DFT results

dissociation of adsorbed CH$_{3}$C(O)CHC(CH$_{2}$)O into adsorbed CH$_{2}$C(O)CHC(CH$_{2}$)O and H on the Al/Ru-terminated RuAl(110) surface
functional: RPBE//rev-vdW-DF2
remark: not checked against measurements
ΔE of reaction with adsorbates at infinite separation: 0.04 eV

bond scission in MoI$_{3}$* yielding MoI$_{2}$* + I* on hexagonal MoSi$_{2}$(10$\bar{1}$1) terminated by Si atoms
functional: rev-vdW-DF2
remark: this method puts whole depositions too far uphill; the surface itself rearranges
ΔE of reaction with adsorbates at infinite separation: -0.41 eV

the reaction SiH3Cl* → SiH3* + Cl* on Co/Si-terminated CoSi(100) precovered with 13.7 Si per nm², 1.17 nm² cell
functional: rev-vdW-DF2
remark: not checked against measurements
ΔE of reaction with adsorbates at infinite separation: -1.11 eV

HfF4(100), ligand transfer F* + Al(CH3)3 → CH3* + AlF(CH3)2, which hands CH3 to a top Hf atom (originally bonded to 6 F; already with 1 CH3 in place of as many F), 1.52 nm² cell
functional: HSE06-D3(BJ)//r²SCAN+rVV10
remark: not checked against measurements; the product has a lower form
E$_{rxn}$, isolated reactants to isolated products: 0.79 eV
energy change on desorption of the gaseous product: 2.03 eV

dissociation of adsorbed CH$_{3}$CH into CH$_{2}$CH* and H* on Al-terminated NiAl(100)
functional: optB88-vdW//rev-vdW-DF2
remark: not checked against measurements
ΔE of reaction with adsorbates at infinite separation: -0.14 eV

hydroxylated wurtzite ZnO(0001) bearing 5.6 bridging OH groups per nm², reaction O-H* + O-ZnMe* → (O)2Zn* + CH4 (later ligand exchange; following O-H* + ZnMe2 → O-ZnMe* + CH4; the grafted Zn is bonded to one O and one OH of the surface), lateral cell size 1.08 nm²
functional: HSE06-D3(BJ)//r²SCAN+rVV10
remark: not checked against measurements; may be largely strain; the polar slab has an unscreened field
ΔE$_{rxn}$ (to separated products): 1.14 eV
reaction energy excluding product desorption: 0.98 eV
energy required to desorb the gaseous product: 0.16 eV

reaction SiN(CH3)2* + H* → HN(CH3)2* + Si* on Si-terminated ZrSi2(021) (axes c < a < b)
functional: rev-vdW-DF2
remark: not checked against measurements
ΔE of reaction with adsorbates at infinite separation: 0.54 eV

CH$_{3}$CH$_{2}$I* → C$_{2}$H$_{5}$* + I* on Ru(0001) at a p-cymene precoverage of 0.6 nm⁻², 1.59 nm² cell, cymene: p-cymene
functional: optB88-vdW//rev-vdW-DF2
remark: not checked against measurements
ΔE of reaction with adsorbates at infinite separation: -1.42 eV

otherwise uncovered germanium (001) surface with 2×1 periodicity, reaction I* + H* → HI(g) (recombinative desorption) at facing atoms of two dimer rows (Ge-I and Sn-H), lateral cell area of 2.56 nm²
functional: r²SCAN+rVV10
remark: not checked against measurements
reaction energy including product desorption: 1.59 eV

reaction AlH(CH3)2* → Al(CH3)2* + H* on Al-terminated θ-CuAl2(001) precovered with 1.1 iPr-amd per nm², 1.83 nm² cell, iPr-amd: N,N'-diisopropylacetamidinate
functional: r²SCAN+rVV10//rev-vdW-DF2
remark: this method puts whole depositions too far uphill
ΔE of reaction with adsorbates at infinite separation: 0.43 eV

Ir(100) surface reaction cyclo[C(CO)CHCHCHCH](ad) → cyclo[CCHCHCHCH](ad) + CO(ad)
functional: rev-vdW-DF2
remark: not checked against measurements
ΔE of reaction with adsorbates at infinite separation: -0.50 eV

Si(100)-(2×1), with one F on each dimer atom, etch step (*Si)2CF2 → the surface without it + CF2(g) (CF2 leaving; once the site has reacted with 1 F2; C in place of the reacting Si atom), 1.18 nm² cell
functional: HSE06-D3(BJ)//r²SCAN+rVV10 with a ωB97M-V cluster correction
remark: r2SCAN+rVV10 missed its lab check on desorption
ΔE$_{r}$ (final state: separated products): 3.45 eV

reaction Si3H8* → SiH3SiH2* + SiH3* on Si-terminated IrSi(011) (axes b < a < c) precovered with 5.1 F per nm², lateral cell area: 1.57 nm²
functional: rev-vdW-DF2
remark: not checked against measurements; an adsorbed state may be short-lived; it may split as it lands; a bond is so stretched that an adsorbate may be little more than its pieces
ΔE of reaction with adsorbates at infinite separation: -2.76 eV

reaction ZrCpCl3* + H* → ZrCl3* + CpH* on Al-terminated D023-ZrAl3(110)
functional: RPBE//rev-vdW-DF2
remark: this method puts whole depositions too far uphill
ΔE of reaction with adsorbates at infinite separation: 0.51 eV

the reaction NH3* + F* → NH2* + HF* on Al/Cu-terminated η2-CuAl(001) (axes b < c < a)
functional: RPBE//rev-vdW-DF2
remark: not checked against measurements
ΔE of reaction with adsorbates at infinite separation: 1.45 eV

cleavage of AlCl$_{2}$* into AlCl* and Cl* on Rh(111) with 9.9 AlCl per nm² preadsorbed, lateral cell area: 1.01 nm²
functional: optB88-vdW//rev-vdW-DF2
remark: this method puts whole depositions too far uphill; an adsorbed state may be short-lived; the layer rearranges into a higher form than its reference, and a lower one may exist
ΔE of reaction with adsorbates at infinite separation: 2.81 eV

β-PbF$_{2}$ (111) surface, ligand transfer F* + SiHCl(CH3)2 → Cl* + SiHF(CH3)2, which hands Cl to a top Pb atom (originally bonded to 7 F), A = 1.35 nm² per surface cell
functional: rev-vdW-DF2//r²SCAN+rVV10
remark: not checked against measurements; may include a rearrangement of the surface; other bonds change too
reaction energy from the most stable bound state found to the separated products: 0.57 eV

reaction SiH3CH3* → CH3* + SiH3* on Si-terminated tetragonal WSi2(112) precovered with 4.8 CH3 per nm², lateral cell area: 1.24 nm²
functional: r²SCAN+rVV10//rev-vdW-DF2
remark: not checked against measurements
ΔE of reaction with adsorbates at infinite separation: 0.78 eV

TiSi$_{2}$O$_{6}$ with an amorphous structure, reaction Si-O + H2O → Si-OH + H-O of one molecule with one Si-O bond, breaking one 1.64 Å bond picked to give a low-energy product, where the target Si has 4 bonds to O and the outgoing O has 1 to Si and 1 to Ti, meeting at 140°
functional: r²SCAN+rVV10
remark: this method missed its lab check on reaction energies; a learned potential made the glass; the search is unsure in glasses with a metal
energy of reaction from the separated gas molecule and glass, negative when energetically favored: -1.13 eV

clean Si0.75Ge0.25(001)-2×1, strained to the lattice of Si (−1.0%), reaction Te (adatom) + Si (top layer) → Te (top layer) + Si (adatom) (an adatom's exchange into the top layer), 2.36 nm² cell
functional: rev-vdW-DF2//r²SCAN+rVV10
remark: not checked against measurements; a bare dimer is flat rather than buckled in some state; one random arrangement of the alloy
energy change of the reaction: 0.70 eV

surface reaction Ti(CH$_{3}$)Cl_ads → TiCl_ads + CH$_{3}$_ads at the Si/Ti-terminated (0001) surface of Ti$_{5}$Si$_{3}$
functional: r²SCAN+rVV10//rev-vdW-DF2
remark: this method puts whole depositions too far uphill; run without spin, with rev-vdW-DF2's change with spin added; the program warned about an electronic state
ΔE of reaction with adsorbates at infinite separation: -0.57 eV

TiO$_{2}$ with an amorphous structure, reaction Ti-O + HBr → Ti-Br + H-O of one molecule with one Ti-O bond, for one representative 1.74 Å Ti–O bond, attacked Ti coordinated by 6 O, leaving O by 2 Ti, Ti–O–Ti angle 165°
functional: r²SCAN on r²SCAN+rVV10 geometries
remark: the same calculation in r2SCAN+rVV10 missed its lab check on reaction energies; a learned potential made the glass; other bonds change too; the search is unsure in glasses with a metal; the molecule splits at another bond first; the attacked bond doesn't fully break
energy of reaction from the separated gas molecule and glass, negative when energetically favored: 2.10 eV

Si$_{2}$H$_{6}$* dissociation to SiH$_{3}$SiH$_{2}$* + H* over Si-terminated HfSi(210) (lattice constants b < c < a)
functional: optB88-vdW//rev-vdW-DF2
remark: not checked against measurements; an adsorbate has partly split
ΔE of reaction with adsorbates at infinite separation: -0.16 eV

reaction of adsorbed TiCl$_{4}$ with adsorbed SiCl$_{3}$ to adsorbed TiCl$_{3}$ and adsorbed SiCl$_{4}$ on Si/Ti-terminated C54-TiSi$_{2}$(131) (axes a < b < c)
functional: r²SCAN+rVV10//rev-vdW-DF2
remark: this method puts whole depositions too far uphill
ΔE of reaction with adsorbates at infinite separation: 1.36 eV